Simulation summary

With DFT (r2SCAN), we obtain for the (100) face of monoclinic Ba2AuAl (P21/m, #11) a work function of 1.8 eV.
With PBEsol interface lineup with HSE06 bulk band edges including spin-orbit coupling, we obtain for the Y3Si5 contact to 2.5 × 10²⁰ cm⁻³ doped Si with La first and 1/3 Ga in atomic plane 1 an electron barrier of 0.478 eV.
Calculations on the (001) surface of Sc3CoC4 (Immm) (no spin) with DFT (r2SCAN) yield a work function of 2.0 eV.
With DFT (PBE), we obtain for the F-Si(CH2)-O-Si-H dimer structure at +2% strain a strain and crowding energy of 0.91 eV per dimer and an ionisation energy of 5.37 eV.
With r²SCAN+rVV10, we obtain for LaSnI (P-3m1) an exfoliation energy of 11.9 meV/Å².
With our DFT code (PBEsol), we obtain for Si: the Si(001) surface with 1 P and 1 H added, structure bae471 an energy from the start of -0.21 eV.
With DFT-LDA, we obtain for reidite-type HfSiO4 a magnetic moment of 0.0 μB per atom.
With DFT (PBE), we obtain for tetragonal Sr3Rh4Pb4 (I4/mmm, #139) a volume of 26 Å³ per atom.
Calculations on 10^20.17 cm⁻³ Ga-doped germanium grown at a temperature of 700 °C with VASP (PBEsol with hybrid band edges) yield a log10 of the holes per cm³ of 20.17, an acceptor level of 0.00817 eV, a log10 of the solubility per cm³ of 20.49 and a supersaturation of -0.206 eV.
Calculations on the (001) face of tetragonal Sc2Os (I4/mmm, #139) with DFT (PBE) yield a surface energy of 0.8 J/m².
With DFT (r2SCAN), we obtain for triclinic B4O5S (P-1, #2) an electronic permittivity by r2SCAN of 2.67.
Calculations on orthorhombic BaCu (Cmcm, #63) with DFT (r2SCAN) yield a largest atomic moment of 0.02 μB, a magnetisation of 0.02 T and a size of the spin polarisation at Fermi level of 0.0 %.
Calculations on the (001) surface of ThNi2Ge2 (I4/mmm) (no spin) with r²SCAN+rVV10 yield a surface energy of 1.9 J/m².
Calculations on rhombohedral Cs2Pt3Pb5 (R-3m, #166) with DFT (PBE) yield a volume of 41 Å³ per atom.
Calculations on cubic Laves phase PrMg2 with DFT (r2SCAN) (remark: 4f moments left out) yield a magnetic moment of 0.0 μB per atom.
With DFT (r2SCAN), we obtain for the (310) face of tetragonal La2MgNi2 (P4/mbm, #127) (ISPIN = 1) a work function of 3.0 eV.
Calculations on Co2Ni3IrP3 (Amm2) with DFT-LDA yield a volume of 11 Å³ per atom.
Calculations on tetragonal YCo2B2C (I4/mmm, #139) with DFT (r2SCAN) yield a magnetic moment of 0.0 μB per atom.
With DFT (r2SCAN), we obtain for BaAlSiH (P3m1) a magnetic moment of 0.0 μB per atom.
Calculations on tetragonal Cd3ZnS4 (I-42m, #121) with HSE06+D3 yield a magnetic moment of 0.0 μB per atom.
With hybrid DFT (HSE06), we obtain for monoclinic BaPbOI2 (C2/m, #12) a calculated least direct gap of 3.53 eV.
With a learned potential, which relaxed it where DFT didn't, we obtain for RbMgGaF6 (F-43m) a volume, as a learned potential alone relaxes it of 13.30 Å³ per atom, a formation energy, as a learned potential alone relaxes it of -3.286 eV per atom and an energy above rivals, as a learned potential alone relaxes it of 52 meV per atom.
Calculations on a cubic (3C) BP layer with a thickness of 10 µm and a doping density of 7 × 10¹⁵ cm⁻³ with VASP (PBE) yield a breakdown voltage of 192 V, a peak field at breakdown of 0.720 MV/cm and a field at which electrons ionise 10⁴ times per cm of 0.759 MV/cm.
Experimentally, CdSiP2 (I-42d) has a band gap of 2.21 eV (chalcopyrite). Calculations on CdSiP2 chalcopyrite with hybrid DFT (HSE06) yield a calculated band gap of 2.0 eV.
Calculations on orthorhombic CaAu (Pnma, #62) with DFT (PBE) yield a formation energy of -0.8 eV per atom.
Calculations on trigonal KNa3Th2P4 (P-3m1, #164) with hybrid DFT (HSE06) yield a calculated least direct gap of 1.97 eV.
Calculations on Al2O3: α-Al2O3 with 1 Mg and 2 H added, and 1 Al removed, in charge state +1, structure c3e063 with our DFT code (PBEsol) yield an energy from the start of -1.01 eV.
With r²SCAN+rVV10, we obtain for hexagonal BiTeCl (P63mc, #186) a magnetic moment of 0.0 μB per atom.
Calculations on trigonal LiAcTe2 (P3m1, #156) with r²SCAN+rVV10 yield a magnetic moment of 0.0 μB per atom.
With r²SCAN+rVV10, we obtain for the (0001) face of rhombohedral ZnSb2F12 (R-3, #148) a semilocal ionisation energy of 11.18 eV and a semilocal electron affinity of 6.16 eV.
Calculations on orthorhombic ThHfAsTe2 (Cmcm, #63) with DFT (r2SCAN) yield a formation energy of -1.1 eV per atom.
With VASP (RPBE), we obtain for Pt3Sn/Ir(111) under +1.5% strain at 180 °C a lowest exchange energy with the second layer of 0.71 eV, a M-CO stretch of atop CO of 474 cm⁻¹, a desorption temperature of 253 K and a CO coverage of 0.004 ML.